formula & space group & theory & remark & formation energy [eV per atom] \\
\hline
Co$_{2}$AgAl$_{3}$ & P4/mmm & HSE & doubtful: it includes the strain energy of another functional's geometry & -0.30 \\
Li2PbGeSe2S2 & Fmm2 & HSE & - & -0.86 \\
Pd$_{5}$Pb & R32 & r²SCAN & - & -0.20 \\
Mo$_{2}$RuCu & P4mm & optB88-vdW & doubtful: it includes the strain energy of another functional's geometry & 0.21 \\
YNbN$_{2}$ & R-3m & SG4 & - & -1.51 \\
KNaC$_{2}$N$_{2}$ & Pmc2$_{1}$ & GGA-PBEsol & - & -0.12 \\
CuCd$_{2}$GaTe$_{4}$ & I-4 & DFT-LDA & - & -0.29 \\
TiIr$_{2}$In & P4/mmm & DFT-LDA & - & -0.49 \\
La2In2TeSe3 & Pm & r2SCAN+SOC & - & -1.52 \\
Rh$_{3}$ZnGa$_{2}$ & P4/mmm & r²SCAN & - & -0.70 \\
Ga3BN2P2 & P-4m2 & AM05 & - & -0.30 \\
SnSiO$_{4}$ & I-4 & rSCAN & - & -2.27 \\
Sn$_{3}$SSe$_{5}$ & P3m1 & r2SCAN+rVV10 & - & -0.46 \\
tetragonal scheelite BiVO$_{4}$ & - & GGA-PBEsol & - & -2.02 \\
Pb3HgTe4 & C2/m & PET-OMAD-S (machine-learned potential) & - & -0.28 \\
AsSBr & P6$_{3}$mc & rMS-RPBEl & doubtful: it includes the strain energy of another functional's geometry & -0.11 \\